DFT results

- Cu2SrSiP (I4mm): r²SCAN electric field gradient (EFG) Vzz at strontium nuclei 0.29 ×10²¹ V/m², electric field gradient asymmetry η at the strontium nucleus 0.00, magnitude of the Sr quadrupole coupling constant 2.14 MHz, highest Sr NQR frequency 0.357 MHz, electric field gradient (EFG) Vzz at copper nuclei -0.61 ×10²¹ V/m², electric field gradient asymmetry η at the copper nucleus 0.40
- GaPt8Si2 (C2/m): r²SCAN electric field gradient (EFG) Vzz at gallium nuclei 0.91 ×10²¹ V/m², electric field gradient asymmetry η at the gallium nucleus 0.91, magnitude of the Ga quadrupole coupling constant 3.78 MHz, highest Ga NQR frequency 2.14 MHz, electric field gradient (EFG) Vzz at silicon nuclei -0.64 ×10²¹ V/m², electric field gradient asymmetry η at the silicon nucleus 0.32
- PbTl3Cs3I8 (R-3m): r2SCAN+rVV10 electric field gradient (EFG) Vzz at lead nuclei 1.02 ×10²¹ V/m², electric field gradient asymmetry η at the lead nucleus 0.00
- C2H6Br3InSe (Pnma): r2SCAN+rVV10 electric field gradient (EFG) Vzz at indium nuclei 2.71 ×10²¹ V/m², electric field gradient asymmetry η at the indium nucleus 0.19, magnitude of the In quadrupole coupling constant 50.7 MHz, highest In NQR frequency 8.42 MHz, electric field gradient (EFG) Vzz at carbon nuclei 3.54 ×10²¹ V/m², electric field gradient asymmetry η at the carbon nucleus 0.04
- Ta2FeRh (P4/mmm): r²SCAN electric field gradient (EFG) Vzz at tantalum nuclei 2.27 ×10²¹ V/m², electric field gradient asymmetry η at the tantalum nucleus 0.00, magnitude of the Ta quadrupole coupling constant 174 MHz, highest Ta NQR frequency 37.3 MHz, electric field gradient (EFG) Vzz at iron nuclei 3.00 ×10²¹ V/m², electric field gradient asymmetry η at the iron nucleus 0.00
- C9H5ClFNO2S (P2_1/c): r2SCAN+rVV10 electric field gradient (EFG) Vzz at nitrogen nuclei -9.79 ×10²¹ V/m², electric field gradient asymmetry η at the nitrogen nucleus 0.32, magnitude of the N quadrupole coupling constant 4.84 MHz, highest N NQR frequency 4.01 MHz, electric field gradient (EFG) Vzz at sulfur nuclei 6.88 ×10²¹ V/m², electric field gradient asymmetry η at the sulfur nucleus 0.04
- Ca10Si3O12(SO4)3F2 (P-6): r²SCAN electric field gradient (EFG) Vzz at silicon nuclei -0.60 ×10²¹ V/m², electric field gradient asymmetry η at the silicon nucleus 0.72, electric field gradient (EFG) Vzz at sulfur nuclei 0.61 ×10²¹ V/m², electric field gradient asymmetry η at the sulfur nucleus 0.28, magnitude of the S quadrupole coupling constant 1.03 MHz, highest S NQR frequency 0.522 MHz
- Ag2AuAl (P4/nmm): r²SCAN electric field gradient (EFG) Vzz at aluminum nuclei -0.10 ×10²¹ V/m², electric field gradient asymmetry η at the aluminum nucleus 0.00, magnitude of the Al quadrupole coupling constant 0.368 MHz, highest Al NQR frequency 0.110 MHz
- ZnPtEr (Pnma): r²SCAN electric field gradient (EFG) Vzz at zinc nuclei -3.43 ×10²¹ V/m², electric field gradient asymmetry η at the zinc nucleus 0.15, magnitude of the Zn quadrupole coupling constant 10.1 MHz, highest Zn NQR frequency 3.02 MHz
- NbCrCaSrO6 (Pc): r2SCAN+U electric field gradient (EFG) Vzz at niobium nuclei 0.74 ×10²¹ V/m², electric field gradient asymmetry η at the niobium nucleus 0.89, magnitude of the Nb quadrupole coupling constant 5.71 MHz, highest Nb NQR frequency 0.887 MHz
- InCuZrHf (P4mm): r²SCAN electric field gradient (EFG) Vzz at hafnium nuclei 9.63 ×10²¹ V/m², electric field gradient asymmetry η at the hafnium nucleus 0.00, magnitude of the Hf quadrupole coupling constant 785 MHz, highest Hf NQR frequency 168 MHz, electric field gradient (EFG) Vzz at zirconium nuclei 2.18 ×10²¹ V/m², electric field gradient asymmetry η at the zirconium nucleus 0.00
- PtSrSb2 (Cmcm): r2SCAN+rVV10 electric field gradient (EFG) Vzz at strontium nuclei 0.57 ×10²¹ V/m², electric field gradient asymmetry η at the strontium nucleus 0.92, magnitude of the Sr quadrupole coupling constant 4.22 MHz, highest Sr NQR frequency 0.653 MHz
- RbNa2LiI4 (Cmcm): r2SCAN+rVV10 electric field gradient (EFG) Vzz at rubidium nuclei 0.39 ×10²¹ V/m², electric field gradient asymmetry η at the rubidium nucleus 0.94, magnitude of the Rb quadrupole coupling constant 1.26 MHz, highest Rb NQR frequency 0.719 MHz, electric field gradient (EFG) Vzz at sodium nuclei 0.192 ×10²¹ V/m², electric field gradient asymmetry η at the sodium nucleus 0.26
- ZrPbO3 (Pnma): r²SCAN electric field gradient (EFG) Vzz at lead nuclei -11.3 ×10²¹ V/m², electric field gradient asymmetry η at the lead nucleus 0.81, electric field gradient (EFG) Vzz at zirconium nuclei 1.26 ×10²¹ V/m², electric field gradient asymmetry η at the zirconium nucleus 0.72, magnitude of the Zr quadrupole coupling constant 5.35 MHz, highest Zr NQR frequency 1.48 MHz
- NbTiSe4 (P2/m): r2SCAN+rVV10 electric field gradient (EFG) Vzz at titanium nuclei -3.19 ×10²¹ V/m², electric field gradient asymmetry η at the titanium nucleus 0.24, magnitude of the Ti quadrupole coupling constant 19.1 MHz, highest Ti NQR frequency 4.06 MHz, electric field gradient (EFG) Vzz at niobium nuclei -6.47 ×10²¹ V/m², electric field gradient asymmetry η at the niobium nucleus 0.16
- Pd2Ni2TiZrHfAs4 (Pm): r²SCAN electric field gradient (EFG) Vzz at hafnium nuclei 10.4 ×10²¹ V/m², electric field gradient asymmetry η at the hafnium nucleus 0.85, magnitude of the Hf quadrupole coupling constant 847 MHz, highest Hf NQR frequency 167 MHz, electric field gradient (EFG) Vzz at zirconium nuclei -2.23 ×10²¹ V/m², electric field gradient asymmetry η at the zirconium nucleus 0.33